Calculated properties

crystal, space group, case, functional, remark, energy relative to the unstrained cell [meV/atom]
Sn7Si5, "P3m1, trigonal", (0001) in-plane biaxial strain of -3%, LAK, doubtful, 21.34